Calculated properties

crystal, symmetry, theory, result
Am1 Cl6 La1, "P6̄, #174", r2SCAN+rVV10 shifted to the HSE06 gap, refractive index at 589 nm (across c) 1.90; refractive index at 589 nm (along c) 2.01
MgZnO2, R-3m, DFT-r2SCAN, mean electron mass 0.48 m_e
YGa, Cmcm, DFT-r2SCAN, states at the Fermi level per eV per atom of its element (Y 4d) 0.77; states at the Fermi level per eV per atom of its element (Ga 4s) 0.006; states at the Fermi level per eV per atom of its element (Ga 4p) 0.25
Cu1 Ir1 Ni2, "Cmmm, #65", DFT-r2SCAN, states at Fermi level with spin-orbit coupling 1.01 per eV per atom; cohesive energy with spin-orbit coupling 4.83 eV/atom